DFT results

gas-phase silylation Co(tmeda)Cl2 + SiH4 → Co(tmeda)(SiH3)Cl + HCl, tmeda: tetramethylethylenediamine
functional: ωB97M-V//ωB97X-D3(BJ)
remark: not checked against measurements
298 K reaction enthalpy: 150.4 kJ mol⁻¹
Gibbs free energy of reaction at 100 °C and 1 bar: 145.5 kJ mol⁻¹
Gibbs free energy of reaction at 200 °C and 1 bar: 144.1 kJ mol⁻¹
Gibbs free energy of reaction at 300 °C and 1 bar: 142.6 kJ mol⁻¹
Gibbs free energy of reaction at 400 °C and 1 bar: 141.0 kJ mol⁻¹

the gas-phase reaction W(NEtMe)6 → W(NHMe)(NEtMe)5 + C2H4
functional: ωB97M-V//PBE0-D3(BJ)
remark: not checked against measurements
one-step activation enthalpy at 298 K: 270.8 kJ mol⁻¹
activation Gibbs energy ΔG‡ at 298 K and 1 bar for a single step: 276 kJ mol⁻¹
activation Gibbs energy ΔG‡ at 500 K and 1 bar for a single step: 278 kJ mol⁻¹
activation Gibbs energy ΔG‡ at 700 K and 1 bar for a single step: 279 kJ mol⁻¹

Nb4V2Si5 (space group Ibam), r2SCAN structure, axes c < a < b
functional: r²SCAN + Boltzmann transport with a constant mean free path
remark: not checked against measurements
orbital contribution to the transverse MR ratio (3-axis avg., B·λ = 100 T·nm): 5.5 %
orbital contribution to the transverse MR ratio (3-axis avg., B·λ = 1000 T·nm): 100 %
orbital magnetoresistance with field parallel to current (average of three axes, B times mean free path = 100 T nm): 2.6 %
orbital magnetoresistance with field parallel to current (average of three axes, B times mean free path = 1000 T nm): 30 %

dissociative attachment process e + HfF(OH)2 → F + Hf(OH)2⁻ in the gas phase
functional: B2GP-PLYP-D3(BJ)//ωB97X-D3(BJ)
remark: not checked against measurements
thermodynamic threshold energy at 0 K: 6.52 eV

Mo(110) under a methylated silica monolayer that faces it with 4 methyl groups per Si8O12 cell, a model of a low-k dielectric
functional: r²SCAN+rVV10
remark: not checked against measurements; an idealized interface
work of adhesion (W_adh): 0.198 J m⁻²

H-terminated Si(001)-(2×1) under −1.5% in-plane strain, reaction H* + H* → H2(g) (recombinative desorption) at neighbouring atoms of two dimers in one row (Si-H and Si-H), cell cross-section 2.29 nm² parallel to the surface
functional: r²SCAN+rVV10
zero-point vibrational energy correction to the barrier height: -0.10 eV
zero-point energy correction to the reaction energy to the separated products: -0.16 eV

oxygen interstitial (O_i) in amorphous Ga-Zn oxide with Ga:Zn = 1:1, site with a peroxide configuration at q = 0, O–Ga = 1.88 Å and O–Zn = 1.99 Å on one O, O–Zn = 1.98 and 1.98 Å on the other, EF at the CBM, referenced to ½O2
functional: HSE06
remark: a learned potential made the glass; not checked against measurements, and a related check on crystals missed; one site in one model
E^f (q = 0): 1.01 eV
E^f (q = -2): -0.97 eV

amorphous In-Ga-Zn oxide (In:Ga:Zn = 1:1:2), O atom (bonded to 1 In and 3 Zn; 3.28 Å from the defect) at an O vacancy (charge 0; the missing O was bonded to 2 In and 2 Zn; nearest metals Zn at 1.7 Å, In at 2.0 Å, In at 2.1 Å, Zn at 2.4 Å and In at 3.2 Å)
functional: r2SCAN
remark: not checked against measurements; a learned potential made the glass; with the core hole its sign may differ
initial-state O 1s core-level binding energy shift relative to the O average in the defect-free film: 0.42 eV
initial-state O 1s core-level shift (CLS) from the same atom's binding energy in the pristine structure: 0.09 eV